Computed values

HSE06 on r2SCAN geometries run on In-Zn-O in the amorphous phase (In:Zn at. ratio 2:1), In atom (bonded to 6 O; 3.49 Å from the defect) at an O vacancy with one H 3.3 Å away (charge -1; as H on metal; the missing O was bonded to 3 In and 1 Zn; the metals nearest to the vacant site are In at 1.8 Å, In at 1.9 Å, In at 2.0 Å, In at 3.4 Å and In at 3.5 Å) (remark: such values missed their lab check, which had only other elements; a learned potential made the glass; metals trap two of the electrons, and in HSE06 such forms are almost never as stable as charge +1) finished: quadrupole coupling C_Q of ¹¹⁵In = 177 MHz
LAK on r2SCAN geometries run on In-Zn-O in the amorphous phase (In:Zn at. ratio 1:1), In atom (with a share of the trapped electrons; neighbours O at 2.07, 2.15, 2.31 and 2.58 Å; nearest metal In at 2.67 Å; 2.65 Å from the defect) at interstitial H (charge -1; as a hydroxyl; nearest metals In at 2.6 Å, Zn at 2.6 Å, In at 2.6 Å, In at 2.9 Å and Zn at 2.9 Å) (remark: such values missed their lab check, which had only other elements; a learned potential made the glass; metals trap two of the electrons, and in HSE06 such forms are almost never as stable as charge +1; includes a lasting rearrangement of the glass) finished: quadrupole coupling C_Q of ¹¹⁵In = -380 MHz, field-gradient asymmetry η = 0.79